formula & method & result \\
\hline
α-Pt₂Si (101)/tetragonal Sr₂ZnN₂ (110) interface & r2SCAN+rVV10 & minimum interfacial distance 1.77 Å; interfacial dipole 2.33 eV \\
P63/mmc Tm(0001) on Pmc21 AlGaN2(010) [wurtzite (10-10)] & r2SCAN+rVV10 & minimum interfacial distance 2.42 Å; interfacial dipole -0.266 eV \\
MoSi2-type TaNi₂ (001)/monoclinic Al₂O₃ (100) interface, coincidence cell 2 & r2SCAN+rVV10 & minimum interfacial distance 2.12 Å; interfacial dipole 1.78 eV \\
bcc W (100)/cubic Bi₄Si₃O₁₂ (100) interface & r2SCAN+rVV10 & minimum interfacial distance 1.89 Å; interfacial dipole -0.490 eV \\
P-6m2 MoP(10-10) on P212121 BaSiO3(001) & r2SCAN+rVV10 & minimum interfacial distance 1.64 Å; interfacial dipole 1.82 eV \\
Pmmn Cu3Sn(001) on R-3m CsICl2(01-12) & r2SCAN+rVV10 & minimum interfacial distance 2.39 Å; interfacial dipole -0.757 eV \\
Fm-3m Ag(111) on Cmcm Sr3Sn2O7(001), fit 2 & r2SCAN+rVV10 & minimum interfacial distance 2.19 Å; interfacial dipole -0.0508 eV \\
cubic PdCu₃ (110)/orthorhombic RbO (011) interface & r2SCAN+rVV10 & minimum interfacial distance 2.07 Å; interfacial dipole 3.31 eV \\
hexagonal Zn (0001)/cubic Ar (111) interface & r2SCAN+rVV10 & minimum interfacial distance 3.73 Å; interfacial dipole 0.195 eV \\
cubic AuZn (111)/hexagonal NiSb (0001) interface & r2SCAN+rVV10 & minimum interfacial distance 2.47 Å \\
orthorhombic NiGe (001)/orthorhombic Rh₂O₃ (100) interface & r2SCAN+rVV10 & minimum interfacial distance 1.84 Å; interfacial dipole -0.108 eV \\
fcc Au (111)/tetragonal FeGa₃ (111) interface & r2SCAN+rVV10 & minimum interfacial distance 2.45 Å; interfacial dipole 0.892 eV \\
Fm-3m HfN(100) on P-4m2 InGaP2(112) [zincblende (110)] & r2SCAN+rVV10 & minimum interfacial distance 2.56 Å; interfacial dipole -2.90 eV \\
Fm-3m Ag(110) on I4/mcm TlInSe2(100), fit 4 & r2SCAN+rVV10 & minimum interfacial distance 2.59 Å; interfacial dipole -0.438 eV \\
tetragonal BaO₂ (001)/cubic Cu₃NbSe₄ (100) interface & r2SCAN+rVV10 & minimum interfacial distance 1.88 Å \\
Fm-3m Cu(100) on P63/mmc CuAlO2(10-10) & r2SCAN+rVV10 & minimum interfacial distance 2.09 Å; interfacial dipole 0.685 eV \\